DFT results

PBEsol ΔSCF on r2SCAN+rVV10 geometries gives a surface Ru atom (bonded to 6 Al and 4 Ru, and to O and Ru of the adsorbate; 0.1 Å below the adsorbate-free surface's top heavy atom; one of 2 alike) beside reacted RuO4 (split into O2Ru (on Al and Ru) and 2 × O (on Al and Ru)) on pristine RuAl(110) (coverage 1.00 per nm²) (remark: its lab check passed, but had no case like this; other products may be lower) a ΔE$_{B}$(Ru 3d5/2) relative to the substrate line of 0.33 eV.
r2SCAN ΔSCF on r2SCAN+rVV10 geometries gives a Ru atom (bonded to 7 C, and to Mo of the surface) of intact adsorbed tricarbonyl(1,3-cyclohexadiene)ruthenium on clean Mo(110) surface (coverage 0.89 per nm²) (remark: not checked against measurements; less sure for a transition metal in a compound) a core-level Ru 3d5/2 binding-energy shift (relative to Ru bonded to 7 C in gaseous Ru(chd)(CO)3, after adding the adsorbate-free surface's work function) of -2.09 eV, an initial-state part of the Ru 3d5/2 shift (relative to Ru bonded to 7 C in gaseous Ru(chd)(CO)3, after adding the adsorbate-free surface's work function) of 0.45 eV and a final-state (screening) part of the Ru 3d5/2 shift (relative to Ru bonded to 7 C in gaseous Ru(chd)(CO)3, after adding the adsorbate-free surface's work function) of -2.54 eV.